formula	case	method	nearest surface Mo distance from adsorbate O [Å]	r(O–H) within the adsorbate [Å]
H2O adsorbed on Mo(110) precovered with 5.3 Cl per nm²	1.12 nm² cell	rev-vdW-DF2	2.27	0.98